First-principles data

1. reaction SiH2(OH2)(g) + e⁻ → SiH2⁺(g) + H2O(g) + 2e⁻: B2GP-PLYP-D3(BJ)//ωB97X-D3(BJ) (remark: not checked against measurements) minimum energy thermochemically required for the reaction at 0 K 9.45 eV
2. Mo(110) with half a monolayer of O adsorbed at three-fold hollows in a (2×1) pattern, O atom (bonded to C, and to 2 Mo of the surface) of intact adsorbed tricarbonyl(1,3-cyclohexadiene)ruthenium, adsorbed at a surface density of 0.89 × 10¹⁴ per cm²: RPBE ΔSCF on r2SCAN+rVV10 geometries (remark: not checked against measurements; at best metastable, as a reacted form is lower) core-level O 1s binding-energy shift (relative to O bonded to C in gaseous Ru(chd)(CO)3, after adding the adsorbate-free surface's work function) -2.65 eV
3. the reaction acac* + CH3OH* → Hacac* + CH3O* on Ni(111), Hacac: acetylacetone (enol), acac: acetylacetonate: harmonic transition-state theory on rev-vdW-DF2 (remark: this method missed its lab check on barriers) log10 of the forward rate constant in s⁻¹ at 200 °C, per site at unit coverages 11.7, log10 of the forward rate constant in s⁻¹ at 300 °C, per site at unit coverages 11.7, log10 of the forward rate constant in s⁻¹ at 400 °C, per site at unit coverages 11.8, base-10 logarithm of the per-site reverse rate constant in s⁻¹ at 300 °C and unit coverages 11.3
4. 4H-carborundum (space group P63mc), W on the Si site, 4H structure, k site of the Si sublattice, defect charge +2, 1e20 defects per cm³, phonon-carrier scattering excluded, isotropic average: r2SCAN + T-matrix and Boltzmann transport (remark: this method missed its lab check on dopants that give free carriers; the defect's scattering is probably a little low) lattice thermal conductivity (LTC) at T = 200 K 174 W m-1 K-1, lattice thermal conductivity (LTC) at T = 400 K 101 W m-1 K-1, lattice thermal conductivity (LTC) at T = 600 K 74.7 W m-1 K-1
5. gaseous Ru(PH3), name: (phosphine)ruthenium: binary-encounter-Bethe (BEB) theory on Hartree-Fock orbitals with an ωB97M-V threshold (remark: not checked against measurements; Hartree-Fock's electronic state may differ from DFT's; a species has a lower, rearranged form) peak electron-impact TICS 10.3 Å², position of the maximum in the electron ionisation cross-section 63 eV
6. fluorosilicate glass (SiOF) with 7% F (modelled as Si36F8O68), reaction Si-F + HF → Si-F + HF of one molecule with one Si-F bond, at one 1.58 Å bond picked as typical, with the attacked Si bonded to F at 1.58, O at 1.60, O at 1.61 and O at 1.61 Å, and the leaving F to 1 Si: r2SCAN+rVV10 (remark: the glass is a bond-switching model) change in zero-point energy on forming the prereaction complex from the gas-phase molecule and the empty glass 0.05 eV, ΔZPE‡ relative to the separated gas molecule and glass host 0.00 eV
7. amorphous HfO2 surface with an OH density of 6.7 nm⁻², reaction [C11H19O2]* + HfCl4 → Cl* + [C11H19O2]HfCl3* at a full inhibitor layer of 2,2,6,6-tetramethyl-3,5-heptanedione (enol) (bound by Hthd + OH* → C11H19O2* + H2O; 1.7 per nm²), 10 Pa gas pressure, 1.19 nm² cell: transition-state theory on HSE06-D3(BJ)//r2SCAN+rVV10 (remark: not checked against measurements; an unconfirmed saddle; in the adsorbed product the ligand only bridges to the surface; one patch of a glass that a learned potential made; the product can fall back, so it assumes a further step that takes 1 s; with estimated vibrations) log10 of the net turnover frequency in s⁻¹ at 150 °C, neglecting competing reactions 1.3, log10 of the net turnover frequency in s⁻¹ at 250 °C, neglecting competing reactions -1.5, log10 of the net turnover frequency in s⁻¹ at 350 °C, neglecting competing reactions -3.4
8. amorphous In-Ga oxide (In:Ga = 1:1), 36 Ga atoms, defect-free, quenched sample 1: r2SCAN (remark: such values missed their lab check; a learned potential made the glass) ⁷¹Ga C_Q magnitude averaged over all sites 16.3 MHz, average absolute nuclear quadrupole coupling constant (C_Q) of ⁷¹Ga for the 21 sites with 4-fold oxygen coordination 17.5 MHz, average absolute nuclear quadrupole coupling constant (C_Q) of ⁷¹Ga for the 13 sites with 5-fold oxygen coordination 14.1 MHz
9. gas-phase dissociative ionization e⁻ + SiMe(NH2) → Si(NH2) + CH3⁺ + 2 e⁻: ωB97M-V//ωB97X-D3(BJ) (remark: not checked against measurements) minimum energy thermochemically required for the reaction at 0 K 12.91 eV
10. bare GaAs (110) substrate, surface As atom (bonded to 3 Ga, and to Mo of the adsorbate; 0.3 Å below the adsorbate-free surface's top heavy atom) beside intact adsorbed MoO2Cl2, adsorbed at a surface density of 0.74 × 10¹⁴ per cm²: r2SCAN ΔSCF on r2SCAN+rVV10 geometries (remark: its lab check passed, but had no case like this; its calibration, in a metal, may not carry over) As 3d5/2 core-electron binding energy (CEBE) from the adsorbate-free substrate's vacuum level on a scale anchored to one measured line 45.97 eV
11. gaseous InMe(SiMe3)⁻, singlet, anion of: methyl(trimethylsilyl)indium: ωB97X-D3(BJ) E_ZPE 3.924 eV
12. bare Cu(111) surface, reaction SiMe3(NMe2) → SiMe3* + NMe2* (SiMe3(NMe2) = (dimethylamino)trimethylsilane), 0.88 nm² periodic slab model: r2SCAN+rVV10 Si–N separation at the saddle point for the bond that breaks 2.42 Å, lower bound on the saddle-point imaginary frequency 158 cm⁻¹